gas-phase ion-pair formation e⁻ + NEt → C2H5⁻ + N⁺ + e⁻, parent molecule: ethylnitrene by CCSD(T)//ωB97X-D3(BJ) (remark: not checked against measurements) → thermodynamic threshold energy at 0 K 17.72 eV
ligand exchange [VO(O2)(OH)(H2O)3] + H2O2 → [VO(HO2)(O2)(H2O)] + 3 H2O in water, ligand, in any protonation state: peroxide by DLPNO-CCSD(T)/CBS//B3LYP-D4 plus ωB97M-V/SMD solvation with no outer waters (remark: not checked against measurements, and ωB97M-V/SMD's mean absolute error on binding constants is 8.1 log units) → logarithm of the equilibrium constant (log_10 K) at 25 °C 7.6
Al on W's site in a stack of orthorhombic Hf0.5Zr0.5O2 between W(001) electrodes, in the electrode's outer plane at interface 1, at a site bonded to 2 Hf + 8 W, 7.5×10¹³ per cm² by hybrid DFT (HSE06) (remark: one site in one model; another form of the defect shifts it differently; only its sign was checked against measurements) → change in electron barrier height, ΔΦ_B,n (positive = higher EWF) -0.11 eV
diamond cubic Si (Fd-3m), Al on Si's site next to Al on Si's site, charge 0, atom: Si with 3 Si at 2.34 to 2.37 Å and 1 Al at 2.39 Å, 2.4 Å from the defect by PBEsol ΔSCF on r2SCAN geometries (remark: such values missed their lab check; one k-point can split like atoms by about 0.3 eV; the frozen core may make Si's shifts 10 to 20% too large) → Si 2p core-level shift relative to the perfect crystal -0.41 eV
a-InGaZnO (In:Ga:Zn = 10:1:1), O atom (bonded to 3 In and 1 Ga; 2.89 Å from the defect) at interstitial H (charge -1; as a hydroxyl; nearest metals Ga at 2.4 Å, In at 2.8 Å, In at 3.0 Å, In at 3.1 Å and In at 3.1 Å) by DFT (r2SCAN) (remark: such values missed their lab check; a learned potential made the glass; metals trap two of the electrons, and in HSE06 such forms are almost never as stable as charge +1; includes a lasting rearrangement of the glass) → ¹⁷O quadrupolar coupling constant C_Q -2.74 MHz, EFG asymmetry parameter η 0.45
the aqueous cleavage of the Ge-O bond of Ge(OH)3-OGeH3 (a cluster model of GeO2) by HCl, 3 further explicit waters, etchant at 1 mol/L, its parts already together, associative path by PBE0-D3(BJ)/SMD//B3LYP-D4 (remark: this method missed its lab check) → Gibbs free energy of the reactant complex relative to the separated reactants at 25 °C 5.0 kJ mol⁻¹, activation free energy ΔG‡ from the isolated reactants to TS1 at 25 °C (H transfer with formation of the Ge-Cl bond) 12.1 kJ mol⁻¹, Gibbs free energy of the intermediate (adduct) relative to the separated reactants at 25 °C 14.2 kJ mol⁻¹, ΔG‡(TS2) with respect to the separated reactants for Ge–O bond scission at 25 °C 31.2 kJ mol⁻¹, Gibbs energy ΔG of the post-reactive complex relative to the reactants at infinite separation (25 °C) 14.8 kJ mol⁻¹
the reaction NiCp(NO)* + O* → Ni(cyclo[CCHCHCHCH])(NO)* + OH* on Ni(111) by RPBE//rev-vdW-DF2 (remark: this method puts whole depositions too far uphill; a ligand is bound by another atom than usual) → reaction energy E_rxn, non-interacting separate adsorbates 0.39 eV
hydrogenated amorphous silicon carbon nitride (SiCN:H) with 39 at.% H (model composition Si36N22C28H54), reaction Si-H + CH3OH → Si-OCH3 + H2 of one molecule with one Si-H bond, at one 1.5 Å bond picked as typical, with the attacked Si bonded to 1 H, 1 N and 2 C, and the leaving H to 1 Si by r2SCAN+rVV10 (remark: barely checked against measurements; the glass is a bond-switching model; probably about 0.2 eV too low, to judge by coupled cluster on molecules) → energy of the activated complex relative to the free gas and the bare glass 1.40 eV, transition-state energy above the molecule's lowest state beside the bond 2.00 eV
Li2AgSn2 (I41/amd), r2SCAN structure by HSE06 + Boltzmann transport with a constant mean free path (remark: the same calculation in r2SCAN missed its lab check) → Hall carrier density at 295 K from the absolute value of the average Hall coefficient 0.844 ×10²² cm⁻³, Hall mobility μ_H at 295 K per nanometer of mean free path 3.31 cm² V⁻¹ s⁻¹
gaseous GeCl2(OH)2, name: dichlorodihydroxygermane by ωB97M-V without VV10//ωB97X-D3(BJ) (remark: not checked against measurements) → isotropic static electronic polarizability 9.62 Å³
Si0.5Ge0.5(100)-(2×1), with one Cl on each dimer atom, one impact of a neutral 25 eV Ar atom, incident along the normal, aimed at a point 0.1 Å from the highest atom, which is Cl, on a line that passes 0.10 Å from Cl 2.0 Å above the top and 0.75 Å from Ge at the top, slab at 0 K by RPBE on r2SCAN geometries (remark: not checked against measurements; one trajectory, not a mean) → post-impact energy of the relaxed slab and all species leaving it, kinetic energy excluded, with respect to the original slab and the isolated projectile 5.72 eV
interstitial H2O (molecular or as 2 OH) in a-In-Ga-Zn-O with In:Ga:Zn = 3:1:1, at a site beside a void where it rests at charge 0 as a whole molecule, with O bonded to In at 2.33 Å, In at 2.59 Å by DFT (r2SCAN) (remark: a learned potential made the glass; not checked against measurements, and a related check on crystals missed; one site in one model) → energy of the hydroxyl pair with respect to the undissociated molecule 0.01 eV
uncovered (0001) face of ruthenium, band of the rock of CH3 bonded to Ru and Si (mixed with the rock of CH3 bonded to Si; the highest in wavenumber of 3 such; one mode per cell) at the reacting site before the step Cl* + SiMe3* → SiMe3Cl (earlier: SiMe3Cl dissociates at its bond to Cl), 1.0 nm² cell by r2SCAN+rVV10 (remark: not checked against measurements) → infrared band strength per cell for out-of-plane polarisation 34 km/mol
gas-phase reaction Hf(CH3O)(MeCp)2(CH3) + Si(NH2)4 → Hf(NHSi(NH2)3)(CH3O)(MeCp)(CH3) + MeCpH, second reactant: a molecular model of an amino group; surface modeled: silicon nitride; MeCpH: 1-methylcyclopentadiene by ωB97X-D3(BJ) → internuclear separation of the reacting Hf–C bond in the first reactant 2.50 Å, Mayer bond order (MBO) of the reactive Hf–C bond in the first reactant 1.63, q(Hf) (Hirshfeld, reactant 1) 0.56 e, H–N interatomic distance for the bond undergoing reaction in the second reactant 1.01 Å, Mayer bond order of the reacting H-N bond in the second reactant 0.95
gaseous ZnI, name: zinc monoiodide by PBE0-D3(BJ)//ωB97X-D3(BJ) (remark: not checked against measurements) → first vertical ionization energy 8.38 eV, adiabatic ionization potential 8.35 eV, AEA 2.23 eV
unsupported 12-cation-layer (101) slab cleaved from ferroelectric o-Hf0.5Zr0.5O2 (Pca21), polar axis c, Hf and Zr in alternate planes, 1×2 cell, with 1 × (O²⁻ added on the positive face and O²⁻ taken off on the negative face) per 74 Å² cell by r2SCAN+rVV10 (remark: not checked against measurements; the k-mesh can miss a band edge) → ionisation energy of the positively polarised face 6.73 eV, ionization energy of the negative polar surface 5.78 eV, P+ surface electron affinity 3.08 eV, electron affinity of the negative polar surface 2.12 eV, calculated bandgap energy (counting any surface states) 3.65 eV
TaCoSi (Pnma), r2SCAN structure, axes b < a < c by r2SCAN with spin–orbit coupling → ballistic conductance per unit area across the (001) plane 0.119 ×10¹⁵ S/m², ballistic conductance per unit area across the (100) plane 0.110 ×10¹⁵ S/m², ballistic conductance per unit area across the (010) plane 0.157 ×10¹⁵ S/m², ballistic conductance per unit area across the (110) plane 0.148 ×10¹⁵ S/m², ballistic conductance per unit area across the (101) plane 0.115 ×10¹⁵ S/m², ballistic conductance per unit area across the (011) plane 0.151 ×10¹⁵ S/m²
180° domain wall parallel to (11-20) in Al0.750Yb0.250N (wurtzite, P6_3mc), the armchair inversion boundary, one random arrangement of 240 sites by r2SCAN+rVV10 → Al mean bond length (domain interior) 1.920 Å, Yb mean bond length (domain interior) 2.173 Å, mean bond length of Al at the wall 1.914 Å, mean bond length of Yb at the wall 2.191 Å
Be (No. 194), shear displacement of 1/3[-12-10] across the (10-11) slip plane by PBEsol on r2SCAN geometries (remark: not checked against measurements) → γ_usf, relaxed parallel as well as perpendicular to the slip plane 1623 mJ/m²
amorphous WO3 with 4.1 OH/nm² (model of the native oxide on W), reaction O-H* + Hf(NEtMe)4 → O-Hf(NEtMe)3* + HNEtMe (Hf(NEtMe)4 = tetrakis(ethylmethylamido)hafnium), 1.46 nm² cell, gas at 10 Pa by transition-state theory on r2SCAN+rVV10 (remark: not checked against measurements; an upper limit; one patch of a glass that a learned potential made) → E_a for desorption of the gaseous product (Arrhenius, 250 °C) 0.85 eV, log10 of the attempt frequency for desorption of the volatile product in s⁻¹ at 250 °C 19.1, base-10 logarithm of the product desorption rate constant in s⁻¹ at 250 °C 10.9
w-AlN with 12.5% of the cation sites occupied by Mg and 12.5% by Zr (dopants filling adjacent c-planes in sequence), stress-free, Al36Mg6Zr6N48 cell, single domain by hybrid DFT (HSE06) (remark: the same calculation in r2SCAN+rVV10 missed its lab check) → piezoelectric coefficient d33 6.2 pm/V, piezoelectric coefficient d31 -2.6 pm/V, piezoelectric coefficient d15 -6.1 pm/V, effective piezoelectric coefficient d33,f of a clamped film along c 4.28 pm/V
Ni adatom on a freestanding 1T-phase SnSe2 monolayer by dielectric-dependent range-separated hybrid r2SCAN (remark: such values missed their lab check) → (+/0) charge transition level above the VBM 1.34 eV, (+/0) charge transition level below the CBM 1.02 eV, ε(+1/0) − E_vac -5.70 eV
rutile TiO2 with 1 Ti replaced by Hf in a supercell of 8 formula units, (110) film clamped to the lattice of IrO2, space group Cm, the ideal rutile cell's axes a ≤ b, single domain at 0 K and fixed strain by DFT (LDA) (remark: the same calculation in r2SCAN+rVV10 missed its lab check; functionals give different space groups; for one orientation of the dopants; the cell is polar, so this may be a frozen ferroelectric's response; undoped rutile TiO2 comes out much too soft) → out-of-plane differential permittivity averaged over fields from −1 to +1 MV/cm 192, field-induced polarization perpendicular to the film at 1 MV/cm 16.89 μC cm⁻², volumetric energy storage density (ESD) at 1 MV/cm applied across the film thickness 8.20 J/cm³
wurtzite GaN with In on 16.7% of the cation sites, (0001) film at -1% biaxial strain, one quasi-random Ga40In8N48 cell, single domain by r2SCAN+rVV10 (remark: not checked against measurements) → piezoelectric coefficient e33 0.78 C/m2, piezoelectric coefficient e31 -0.58 C/m2, piezoelectric coefficient e15 -0.39 C/m2, clamped-film piezoelectric coefficient e31,f -0.79 C/m2
OH-terminated m-ZrO2(-111) (4.5 bridging OH nm⁻²), surface O atom (bonded to 2 Zr; accepting an H bond from N; 0.4 Å below the adsorbate-free surface's top heavy atom) beside reacted Hf(NEtMe)4 (turned into C12H33HfN4 (with H from the slab, on O and Zr)), coverage 0.75 per nm² by r2SCAN on r2SCAN+rVV10 geometries (remark: other products may be lower) → atoms-in-molecules (AIM) charge on O in the ground state -1.25 e, net Bader charge of the core-ionized oxygen atom, core-hole charge included -0.78 e
amorphous SiO2 surface bearing 4.1 OH groups per nm², reaction Ru(tmm)(CO)3 → Ru(tmm)(CO)2* + CO (Ru(tmm)(CO)3 = tricarbonyl(trimethylenemethane)ruthenium) at a full inhibitor layer of (tert-butyl)(dimethylamino)dimethylsilane (bound by SiMe2(tBu)(NMe2) + H* → SiC6H15* + C2H7N; 2.1 per nm²), less one molecule per cell,, 1.45 nm² cell, gas at 10 Pa by transition-state theory on ωB97M-V//r2SCAN+rVV10 (remark: not checked against measurements; one patch of a glass that a learned potential made; the slab has a lower form; with estimated vibrations) → log₁₀ of the net reaction rate per surface site (s⁻¹) at 150 °C, side reactions ignored -12.7, log₁₀ of the net reaction rate per surface site (s⁻¹) at 250 °C, side reactions ignored -10.6, log₁₀ of the net reaction rate per surface site (s⁻¹) at 350 °C, side reactions ignored -9.2
C2H2(a) → CHC(a) + H(a) on the Si-terminated (112) face of the tetragonal polymorph of MoSi2 by harmonic transition-state theory on r2SCAN+rVV10//rev-vdW-DF2 (remark: the same calculation in rev-vdW-DF2 missed its lab check on barriers) → log10 k_fwd (s⁻¹) at 200 °C 3.4, log10 k_fwd (s⁻¹) at 300 °C 5.2, log10 k_fwd (s⁻¹) at 400 °C 6.4, log10 of the reverse rate constant in s⁻¹ at 300 °C, per site at unit coverages 2.3, log₁₀ of the surface reaction probability per collision from the gas phase at 300 °C 0.0
Cl substituting for Al at the Σ5 (210)[001] symmetric tilt grain boundary in CsCl-type NiAl, 1.36 solute atoms per nm² by DFT (PBEsol) (remark: not checked against measurements) → ΔE_seg, most stable site, referenced to the like site in bulk NiAl (negative for binding) -1.83 eV
gas-phase reaction Ni(CO)3(OH2) → Ni(CO)2(OH2) + CO by a collision-limit estimate on ωB97M-V//PBE0-D3(BJ) (remark: not checked against measurements) → log10 of an upper bound on the high-pressure rate constant in s⁻¹ at 200 °C 7.2, log10 of an upper bound on the high-pressure rate constant in s⁻¹ at 300 °C 9.0, log10 of an upper bound on the high-pressure rate constant in s⁻¹ at 400 °C 10.2
W monomer at a step with a close-packed edge row on W(110) by transition-state theory on PBEsol with r2SCAN+rVV10's prefactor (remark: the same calculation in r2SCAN+rVV10 missed its lab check on barriers) → k_edge per path for hopping along the step foot (T = 25 °C) 0.0026 s⁻¹, k_edge per path for hopping along the step foot (T = 100 °C) 2.7 s⁻¹, k_edge per path for hopping along the step foot (T = 250 °C) 7100 s⁻¹, k_edge per path for hopping along the step foot (T = 400 °C) 560000 s⁻¹
P2O5-SiO2 glass with an atomic ratio Si:P of 8:1 (model composition Si32P4O74), reaction P-O + HF → P-F + H-O of one molecule with one P-O bond, at one 1.58 Å bond picked for a low transition state, with the attacked P bonded to 4 O, and the leaving O to 2 P at an angle of 132° to the bond by transition-state theory on r2SCAN+rVV10 (remark: not checked against measurements; the glass is a bond-switching model; other bonds change too; the highest of 3 saddles; the H passes by way of another atom; rough, as the saddle's unstable mode wasn't resolved; a higher saddle may lie on the way; no tunnelling or back reaction) → log10(r/s⁻¹) for the per-bond rate r at 400 °C and an equilibrium gas pressure of 1 bar 2.3, log10(r/s⁻¹) for the per-bond rate r at 900 °C and an equilibrium gas pressure of 1 bar 3.6
vapor-phase ligand metathesis of IrF6 with BCl3 giving IrClF5 and BCl2F by r2SCAN-D4//ωB97X-D3(BJ) (remark: not checked against measurements; strong spin-orbit coupling is left out) → transition-state enthalpy at 298 K (relative to the separated reactants, quartet path, step 1 of 2) 85.8 kJ/mol